compound; symmetry; method; polycrystalline longitudinal sound velocity [km s⁻¹]; transverse elastic wave velocity vt of the polycrystalline material [km s⁻¹]; Debye characteristic temperature from elastic data [K]
Ce2N2S; P-3m1; r2SCAN, from the elastic constants; 5.68; 3.13; 398
NiAs-type cobalt monoantimonide; -; r2SCAN+rVV10, from the elastic constants; 5.29; 2.94; 381
scandium ruthenium antimonide ScRu2Sb; Fm-3m, cubic; r2SCAN, from the elastic constants; 6.06; 3.47; 455
BaAg2S2; P-3m1; r2SCAN, from the elastic constants; 3.77; 1.85; 212
BiBaO2I; Cmcm, orthorhombic; r2SCAN, from the elastic constants; 3.10; 1.73; 189
cesium lead antimonide CsPbSb; Imm2, orthorhombic; r2SCAN+rVV10, from the elastic constants; 2.01; 1.17; 112
bismuth scandium oxide BiScO4; Cmmm, orthorhombic; r2SCAN, from the elastic constants; 6.31; 3.41; 469
zirconium germanate; I41/amd, tetragonal; r2SCAN, from the elastic constants; 7.87; 4.08; 590
Cs2ThO3; C2/m; r2SCAN, from the elastic constants; 3.68; 1.81; 207